HISS gives zinc-blende HgSe [F-43m] a calculated electronic gap between occupied and empty levels of 0.144 eV.

r2SCAN+D3(BJ) gives S substituting for Se (3-fold site) in In3Se4 [R-3m] (1 in 16) a lattice constant a of 3.981 angstrom, a lattice parameter c of 38.29 angstrom, an average distance from the dopant site to its 3 nearest neighbors of 2.544 angstrom and an atomic volume change ΔΩ/Ω0 of -0.713 %.

HSE06 predicts that Al substituting for Ga (next to 4 Sb) in Ga7P2As2Sb3 [P1] (1 in 14) has a calculated widest band gap in the vicinity of the Fermi level of 0.696 eV and a calculated electronic gap between occupied and empty levels of 0.696 eV.

PBEsol predicts that K₂Pd₂CoS₄ [Fmmm, #69] has a ΔEf of -0.73 eV/atom.

optB88-vdW predicts that Cd-site As in stannite-type Cu₂CdSnTe₄ (1 in 4) (remark: doubtful: it includes the strain energy of another functional's geometry) has an energy of substitution of 1.77 eV.

PBEsol predicts that RuCoAg₂ [P3̄m1, #164] has a ΔEf of 0.42 eV/atom.

PBEsol gives La₂FeMoCu₂Al₁₀ [C2, #5] a mean interatomic distance between iron and its 7 nearest neighbouring atoms of 2.449 angstrom and a mean interatomic distance between molybdenum and its 7 nearest neighbouring atoms of 2.574 angstrom.

r2SCAN predicts that the (1 0 0) face of CaZnGa₃ [I4mm, #107] (6.2 Å film) has a surface energy per unit area of 0.93 J/m².

r2SCAN+SOC predicts that the (1 0 0) face of Ca₄Sb₂N [I4/mmm, #139] (4.7 Å film) (remark: doubtful) has a density of states within about 0.2 eV of the Fermi energy of 0.921 states/eV per atom.

HSE06 gives AgCuIn₄ [Fmmm, #69] a density of states within about 0.4 eV of the Fermi energy of 0.314 states/eV per atom.

r2SCAN predicts that Cs₂LiMnO₄ [Cmc2₁, #36] has a calculated widest band gap in the vicinity of the Fermi level of 1.947 eV and a calculated electronic gap between occupied and empty levels of 1.947 eV.

r2SCAN+rVV10+SOC predicts that Tl substituting for Al in MgV4AlC2 [P-6m2] (1 in 4) has a density of states within about 0.4 eV of the Fermi energy of 0.612 states/eV per atom.

r2SCAN gives Zn substituting for W in WAl5 [P6322] (1 in 8) a density of states within about 0.4 eV of the Fermi energy of 0.247 states/eV per atom.

r2SCAN predicts that a neutral As vacancy (site 1 of 4) in Al3As2Sb [Pm] (48-atom cell) has a mean outward relaxation of the nearest neighbours around the defect of -0.169 angstrom and a maximum change in position of a host atom of 0.827 angstrom.

LDA predicts that the (0 1 0) face of strontium tungstate (SrWO₄) [P2/c, #13] (17.3 Å film) has an EA of 3.86 eV.

r2SCAN+SOC predicts that the (0 1 0) face of Ba₂CN₂Br₂ [C2/m, #12] (9.2 Å film) has a calculated Eg of 3.52 eV.

TASK gives the (1 1 0) face of HfSnS₃Se [Imm2, #44] (5.2 Å film) an EA of 4.31 eV.

HSE06 gives Ba₂TeH₂ [I4/mmm, #139] an incompressibility of 32 GPa.

OFR2 predicts that Cu-site Au (site 3 of 3) in ScHf₂Cu₉ [C2/m, #12] (1 in 27) has a density of states within about 0.4 eV of the Fermi energy of 0.801 states/eV per atom.

r2SCAN gives Ag₂GaAl₄ [R3̄m, #166] a lattice constant a of 2.935 angstrom and a lattice parameter c of 46.24 angstrom.

MGGAC predicts that the (11-20) surface of NiCuSn6 [R-3] (9.3 Å film) has a work function of 4.57 eV.

r2SCAN-L predicts that a neutral C interstitial in V4MoAl [P4/mmm] (24-atom cell) (remark: doubtful: the average over energy may be far from the value at the Fermi level itself, and can even change the other way) has a density of states within about 0.4 eV of the Fermi energy of 0.912 states/eV per atom.

r2SCAN gives a neutral Ti self-interstitial in Ti₇Co₃ [P6₃mc, #186] (40-atom cell) a density of states within about 0.4 eV of the Fermi energy of 1.097 states/eV per atom.

PBEsol gives Mg4IrPtSi2 [P-6m2] a density of states within about 0.4 eV of the Fermi energy of 0.185 states/eV per atom.

r2SCAN gives a neutral N vacancy in Ti₄AuInN₂ [P6̄m2, #187] (32-atom cell) a density of states within about 0.4 eV of the Fermi energy of 0.545 states/eV per atom.

HSE06 predicts that the (110) surface of ThSe [Pm-3m] (5.1 Å film) has a work function of 2.41 eV.

PBEsol gives BaAuIn₃ [I4mm, #107] (remark: without LO-TO splitting) a top zone-centre optical mode of 153 cm-1.

HSE06 gives the (112̄0) face of InAuCuBi [P3m1, #156] (6.5 Å film) a calculated Eg of 0.00 eV.

HSE06+BSE predicts that a 2D form of Bi₂Se₂Te [R3m, #160] (1 layer) has a binding energy E_bind of the lowest momentum-direct exciton of 0.270 eV and an optical gap (lowest bright exciton) of 1.459 eV.

optB86b-vdW gives In-site Tl in Sr₂Pt₄Zn₃In [P4̄m2, #115] (1 in 4) (remark: doubtful: it includes the strain energy of another functional's geometry) an energy of substitution of 0.81 eV.

TM gives W substituting for Hf (4-fold site) in Hf3NbCN2 [I4mm] (1 in 15) (remark: doubtful: it includes the strain energy of another functional's geometry) an energy of substitution of 1.74 eV.

r2SCAN predicts that Au substituting for Pd in Zr3PtPd2Al3 [P31m] (1 in 6) has a density of states within about 0.4 eV of the Fermi energy of 0.610 states/eV per atom.